A surface Si atom (bonded to H and 2 Si, and to C of the adsorbate; 0.1 Å above the adsorbate-free surface's top heavy atom; one of 2 alike) beside reacted C2H2 (inserted into a surface Si-Si bond) on Si(100)-(2×1), with one H on each dimer atom (coverage 0.85 per nm²) was studied in HSE06 ΔSCF on r2SCAN+rVV10 geometries (remark: other products may be lower), where its EB(Si 2p3/2) (adsorbate-free surface E_vac = 0, calibrated to one experimental line) equals 104.36 eV and its ΔEB(Si 2p3/2) relative to the substrate line equals 0.45 eV.

the gas-phase reaction InH2(OH) → InH + H2O was studied in r2SCAN-D4//PBE0-D3(BJ) (remark: not checked against measurements), where its reaction enthalpy ΔHr at T = 298 K equals 54.6 kJ/mol.

the gas-phase dissociative ionization e⁻ + c-C4H3F5 → C4H2F5 (SMILES FC1[CH]C(F)(F)C1(F)F) + H⁺ + 2 e⁻ (parent molecule: 1,1,2,2,3-pentafluorocyclobutane) was studied in ωB97M-V//ωB97X-D3(BJ), where its thermodynamic threshold (T = 0 K) equals 17.85 eV.

Within RPBE//r2SCAN+rVV10, the etch reaction MgCl2(s) + 2 NH3(g) → MgCl2(NH3)2(g) of bulk MgCl2 (R-3m) (remark: only r2SCAN+rVV10 has a lab check's verdict) is found to have an overall reaction energy per atom removed of -0.35 eV.

Within transition-state theory on rev-vdW-DF2//r2SCAN+rVV10, HfI4 adsorbed on a full inhibitor layer of butylphosphonic acid (bound by BuPO3H2 → PC4H10O3* + ½ H2; 5.4 per nm²), less one molecule per cell, on W (110), bare (1.48 nm² supercell) (remark: not checked against measurements; the reference layer relaxed to a lower form; with estimated vibrations) is found to have a log10 of the molecular desorption rate constant in s⁻¹ at 150 °C of 12.4.

Within RPBE//rev-vdW-DF2, the reaction CH2C(O)CHC(CH)O* → CH2C(O)CHC(C)O* + H* on Co(0001) is found to have an ETS − EIS, with the adsorbed reactant as initial state of 0.70 eV.

An O atom (bonded to 2 In, 1 Ga and 1 Zn; 3.06 Å from the defect) at interstitial H (charge -1; as a hydroxyl; nearest metals Zn at 2.5 Å, In at 2.6 Å, Zn at 2.6 Å, In at 3.0 Å and Zn at 3.0 Å) in InGaZnO4 in a low-density amorphous state at 4.75 g/cm³ was studied in HSE06 on r2SCAN geometries (remark: such values missed their lab check; a learned potential made the glass; it may ionize in a larger cell; metals trap two of the electrons, and in HSE06 such forms are almost never as stable as charge +1), where its NQCC C_Q for ¹⁷O equals -2.87 MHz.

CF3C(O)2CHC(CF3)O* dissociation into CHC(CF3)O* and CF3C(O)O* on Rh(211) was studied in optB88-vdW//rev-vdW-DF2 (remark: the same calculation in rev-vdW-DF2 missed its lab check), where its ETS − EIS, with the adsorbed reactant as initial state equals 0.41 eV.